Computed values

[r²SCAN] CoNi5 [P-6m2] (remark: without LO-TO splitting): top optical phonon = 302 cm⁻¹
[r²SCAN] NbW3 [Fm-3m]: lattice constant a = 6.395 Å, density = 16.37 g/cm³, mean distance to the nearest neighbour = 2.769 Å, shortest distance from W to another atom = 2.769 Å